RPBE//rev-vdW-DF2 predicts that NO adlayer/MoSi2(10-11) (hexagonal phase, Si-terminated) (simulation cell of 1.07 nm² in the surface plane) (remark: not checked against measurements) has a mean energy of adsorption per adsorbed species at 1.9 nm⁻² (more negative = stronger binding, zero = unbound) of -1.59 eV and a mean energy of adsorption per adsorbed species at 2.8 nm⁻² (more negative = stronger binding, zero = unbound) of -1.50 eV.